First-principles data

Formula; Case; Theory; Remark; Result
amorphous In-Ga-Zn oxide (In:Ga:Zn = 1:1:4); "Zn atom (bonded to 4 O; 2.53 Å from the defect) at interstitial H (charge -1; as a hydroxyl; nearest metals Zn at 2.5 Å, Zn at 2.7 Å, Zn at 2.8 Å, Zn at 2.8 Å and Ga at 3.0 Å)"; LAK on r2SCAN geometries; "such values missed their lab check; a learned potential made the glass; metals trap two of the electrons, and in HSE06 such forms are almost never as stable as charge +1"; nuclear quadrupole coupling constant C_Q of ⁶⁷Zn 48.8 MHz
amorphous oxide of Ga and Zn in the atomic ratio 2:1; "Zn atom (bonded to 4 O and 1 H; to 5 O without the defect; 1.82 Å from the defect) at an O vacancy holding two H (charge 0; as two H on metals; the missing O was bonded to 2 Ga and 1 Zn; nearest metals Ga at 1.7 Å, Ga at 1.9 Å, Zn at 2.0 Å, Zn at 3.0 Å and Ga at 3.1 Å)"; LAK on r2SCAN geometries; "such values missed their lab check; a learned potential made the glass"; nuclear quadrupole coupling constant C_Q of ⁶⁷Zn 27.3 MHz
amorphous In-Ga-Zn oxide (In:Ga:Zn = 2:3:1); "Zn atom (neighbours O at 1.96, 2.03, 2.03 and 2.09 Å; nearest metal Zn at 2.71 Å; 3.99 Å from the defect) at an O vacancy (charge +2; the missing O was bonded to 1 In and 2 Ga; nearest metals In at 2.0 Å, Ga at 2.3 Å, Ga at 2.5 Å, Ga at 3.5 Å and Ga at 3.7 Å)"; r2SCAN; "such values missed their lab check; a learned potential made the glass; includes a lasting rearrangement of the glass"; "nuclear quadrupole coupling constant C_Q of ⁶⁷Zn -17.3 MHz; quadrupolar asymmetry parameter ηQ 0.57"
amorphous In-Ga-Zn oxide (In:Ga:Zn = 5:1:3); Zn atom (bonded to 4 O at 1.97 to 2.00 Å), defect-free, quenched sample 5; LAK on r2SCAN geometries; "such values missed their lab check; a learned potential made the glass; the sign means little, as η is near 1"; nuclear quadrupole coupling constant C_Q of ⁶⁷Zn 17.6 MHz
amorphous oxide of Ga and Zn in the atomic ratio 1:1; "Zn atom (bonded to 4 O; 3.24 Å from the defect) at an O vacancy holding one H (charge -1; as H on metal; the missing O was bonded to 1 Ga and 3 Zn; nearest metals Ga at 1.8 Å, Zn at 2.6 Å, Zn at 2.6 Å, Zn at 2.7 Å and Ga at 2.8 Å)"; r2SCAN; "such values missed their lab check; a learned potential made the glass; metals trap two of the electrons; includes a lasting rearrangement of the glass; the sign means little, as η is near 1"; "nuclear quadrupole coupling constant C_Q of ⁶⁷Zn -15.4 MHz; quadrupolar asymmetry parameter ηQ 0.96"
amorphous oxide of In and Zn in the atomic ratio 1:1; "Zn atom (bonded to 4 O; 3.99 Å from the defect) at interstitial H (charge -1; as H on metal; nearest metals Zn at 1.6 Å, Zn at 1.6 Å, In at 2.9 Å, In at 2.9 Å and In at 3.2 Å)"; HSE06 on r2SCAN geometries; "such values missed their lab check; a learned potential made the glass; usually not the lowest form at this charge; includes a lasting rearrangement of the glass"; nuclear quadrupole coupling constant C_Q of ⁶⁷Zn 25.1 MHz
amorphous oxide of In and Zn in the atomic ratio 1:5; "Zn atom (bonded to 4 O; 3.71 Å from the defect) at an O vacancy holding one H (charge +1; as H on metal; the missing O was bonded to 2 In and 2 Zn; nearest metals Zn at 1.9 Å, In at 2.2 Å, In at 2.4 Å, Zn at 2.7 Å and Zn at 3.6 Å)"; LAK on r2SCAN geometries; "such values missed their lab check; a learned potential made the glass"; nuclear quadrupole coupling constant C_Q of ⁶⁷Zn -23.0 MHz
amorphous indium gallium zinc oxide with an atomic ratio of In:Ga:Zn = 1:1:2; Zn atom (bonded to 4 O at 1.91 to 2.05 Å), defect-free quenched configuration #8; LAK on r2SCAN geometries; "such values missed their lab check; a learned potential made the glass"; nuclear quadrupole coupling constant C_Q of ⁶⁷Zn -22.2 MHz
amorphous indium gallium zinc oxide with an atomic ratio of In:Ga:Zn = 1:4:1; "Zn atom (bonded to 4 O; 2.63 Å from the defect) at an O vacancy holding two H (charge +2; as one H on metal and a hydroxyl; the missing O was bonded to 3 Ga and 1 Zn; nearest metals Ga at 1.8 Å, Ga at 2.0 Å, Ga at 2.4 Å, Zn at 2.7 Å and Ga at 3.5 Å)"; HSE06 on r2SCAN geometries; "such values missed their lab check; a learned potential made the glass"; nuclear quadrupole coupling constant C_Q of ⁶⁷Zn -24.0 MHz
amorphous indium gallium zinc oxide with an atomic ratio of In:Ga:Zn = 3:2:1; Zn atom (bonded to 4 O at 1.93 to 2.06 Å), defect-free quenched configuration #4; LAK on r2SCAN geometries; "such values missed their lab check; a learned potential made the glass"; nuclear quadrupole coupling constant C_Q of ⁶⁷Zn 22.0 MHz
a-InGaZnO4 (cooling rate 270 K/ps); "Zn atom (bonded to 5 O; 2.90 Å from the defect) at interstitial H (charge +1; as a hydroxyl; nearest metals Zn at 2.6 Å, In at 2.6 Å, In at 2.7 Å, Zn at 2.9 Å and Ga at 3.2 Å)"; LAK on r2SCAN geometries; "such values missed their lab check; a learned potential made the glass; includes a lasting rearrangement of the glass"; nuclear quadrupole coupling constant C_Q of ⁶⁷Zn 11.5 MHz
amorphous oxide of In and Zn in the atomic ratio 1:2; "Zn atom (bonded to 4 O; 3.90 Å from the defect) at an O vacancy (charge 0; the missing O was bonded to 1 In and 2 Zn; nearest metals Zn at 1.6 Å, Zn at 1.6 Å, In at 1.9 Å, Zn at 3.3 Å and Zn at 3.4 Å)"; HSE06 on r2SCAN geometries; "such values missed their lab check; a learned potential made the glass"; nuclear quadrupole coupling constant C_Q of ⁶⁷Zn -7.0 MHz
amorphous oxide of Ga and Zn in the atomic ratio 1:5; "Zn atom (bonded to 4 O; 2.53 Å from the defect) at interstitial H (charge -1; as a hydroxyl; nearest metals Zn at 2.4 Å, Zn at 2.5 Å, Zn at 2.6 Å, Zn at 2.6 Å and Zn at 2.8 Å)"; r2SCAN; "such values missed their lab check; a learned potential made the glass; it may ionize in a larger cell; metals trap two of the electrons, and in HSE06 such forms are almost never as stable as charge +1; includes a lasting rearrangement of the glass"; "nuclear quadrupole coupling constant C_Q of ⁶⁷Zn 26.1 MHz; quadrupolar asymmetry parameter ηQ 0.32"
amorphous oxide of In and Zn in the atomic ratio 1:3; "Zn atom (bonded to 4 O; to 5 O without the defect; 2.66 Å from the defect) at an O vacancy with one H 3.4 Å away (charge -1; as H on metal; the missing O was bonded to 3 In and 1 Zn; the metals nearest to the vacant site are In at 1.7 Å, Zn at 2.0 Å, Zn at 2.2 Å, Zn at 2.7 Å and Zn at 3.0 Å)"; LAK on r2SCAN geometries; "such values missed their lab check; a learned potential made the glass; it may ionize in a larger cell; metals trap two of the electrons, and in HSE06 such forms are almost never as stable as charge +1"; nuclear quadrupole coupling constant C_Q of ⁶⁷Zn 14.9 MHz
amorphous Ga-Zn oxide (Ga:Zn = 1:2); "Zn atom (bonded to 4 O; 3.59 Å from the defect) at interstitial H (charge -1; as a hydroxyl; nearest metals Zn at 2.4 Å, Zn at 2.5 Å, Zn at 2.6 Å, Zn at 2.6 Å and Ga at 3.2 Å)"; HSE06 on r2SCAN geometries; "such values missed their lab check; a learned potential made the glass; metals trap two of the electrons, and in HSE06 such forms are almost never as stable as charge +1; includes a lasting rearrangement of the glass"; nuclear quadrupole coupling constant C_Q of ⁶⁷Zn -51.6 MHz
amorphous indium gallium zinc oxide with an atomic ratio of In:Ga:Zn = 1:2:1; Zn atom (bonded to 5 O at 1.94 to 2.23 Å), defect-free quenched configuration #5; r2SCAN with semicore states; "such values missed their lab check; a learned potential made the glass"; nuclear quadrupole coupling constant C_Q of ⁶⁷Zn -13.8 MHz
amorphous indium gallium zinc oxide with an atomic ratio of In:Ga:Zn = 3:1:2; "Zn atom (bonded to 6 O; to 5 O without the defect; 3.75 Å from the defect) at interstitial H (charge -1; as a hydroxyl; nearest metals Ga at 2.3 Å, In at 2.6 Å, In at 2.8 Å, In at 2.8 Å and Ga at 3.0 Å)"; HSE06 on r2SCAN geometries; "such values missed their lab check; a learned potential made the glass; it may ionize in a larger cell; metals trap two of the electrons, and in HSE06 such forms are almost never as stable as charge +1"; nuclear quadrupole coupling constant C_Q of ⁶⁷Zn -25.7 MHz
amorphous In-Ga-Zn oxide (In:Ga:Zn = 2:1:3); "Zn atom (bonded to 4 O; 3.25 Å from the defect) at an O vacancy (charge 0; the missing O was bonded to 3 In and 1 Zn; nearest metals In at 2.2 Å, In at 2.3 Å, Zn at 2.4 Å, Zn at 3.2 Å and Zn at 3.2 Å)"; LAK on r2SCAN geometries; "such values missed their lab check; a learned potential made the glass; it may ionize in a larger cell; includes a lasting rearrangement of the glass; the sign means little, as η is near 1"; nuclear quadrupole coupling constant C_Q of ⁶⁷Zn 20.3 MHz
amorphous indium gallium zinc oxide with an atomic ratio of In:Ga:Zn = 1:3:6; "Zn atom (bonded to 4 O; 3.49 Å from the defect) at an O vacancy holding two H (charge +2; as one H on metal and a hydroxyl; the missing O was bonded to 1 Ga and 3 Zn; nearest metals Ga at 1.6 Å, Zn at 2.1 Å, Zn at 2.1 Å, Zn at 2.6 Å and In at 3.4 Å)"; HSE06 on r2SCAN geometries; "such values missed their lab check; a learned potential made the glass"; nuclear quadrupole coupling constant C_Q of ⁶⁷Zn 14.1 MHz
amorphous indium gallium zinc oxide with an atomic ratio of In:Ga:Zn = 5:1:6; "Zn atom (bonded to 5 O; 3.76 Å from the defect) at an O vacancy holding one H (charge +1; as H on metal; the missing O was bonded to 3 In; nearest metals In at 2.1 Å, In at 2.3 Å, In at 2.5 Å, Zn at 3.4 Å and In at 3.5 Å)"; HSE06 on r2SCAN geometries; "such values missed their lab check; a learned potential made the glass"; nuclear quadrupole coupling constant C_Q of ⁶⁷Zn 15.8 MHz
amorphous oxide of In and Zn in the atomic ratio 5:1; "Zn atom (bonded to 5 O; to 4 O without the defect; 2.65 Å from the defect) at an O vacancy holding one H (charge +1; as H on metal; the missing O was bonded to 2 In and 1 Zn; nearest metals Zn at 1.9 Å, In at 2.2 Å, In at 2.6 Å, Zn at 2.7 Å and In at 3.3 Å)"; HSE06 on r2SCAN geometries; "such values missed their lab check; a learned potential made the glass; includes a lasting rearrangement of the glass"; nuclear quadrupole coupling constant C_Q of ⁶⁷Zn -20.5 MHz
amorphous In-Zn oxide (In:Zn = 2:1); "Zn atom (bonded to 4 O; 2.42 Å from the defect) at interstitial H (charge +1; as a hydroxyl; nearest metals Zn at 2.4 Å, In at 2.6 Å, Zn at 2.8 Å, In at 2.9 Å and In at 2.9 Å)"; r2SCAN; "such values missed their lab check; a learned potential made the glass"; "nuclear quadrupole coupling constant C_Q of ⁶⁷Zn 21.6 MHz; quadrupolar asymmetry parameter ηQ 0.59"
amorphous indium gallium zinc oxide with an atomic ratio of In:Ga:Zn = 2:1:1; "Zn atom (bonded to 4 O; 3.51 Å from the defect) at an O vacancy holding one H (charge -1; as H on metal; the missing O was bonded to 1 In and 2 Ga; nearest metals Ga at 1.9 Å, Ga at 2.0 Å, In at 2.3 Å, In at 3.0 Å and Zn at 3.5 Å)"; r2SCAN; "such values missed their lab check; a learned potential made the glass; it may ionize in a larger cell; metals trap two of the electrons, and in HSE06 such forms are almost never as stable as charge +1; the sign means little, as η is near 1"; "nuclear quadrupole coupling constant C_Q of ⁶⁷Zn 22.4 MHz; quadrupolar asymmetry parameter ηQ 1"